When the fcc Cu Σ27(115)[1-10] symmetric tilt grain boundary with a solute O atom (one solute atom per 1.00 nm²) is calculated with r²SCAN (remark: this method missed its lab check), the segregation energy at the most stable site, relative to an interstitial site in bulk Cu (negative = favorable segregation) is -0.80 eV.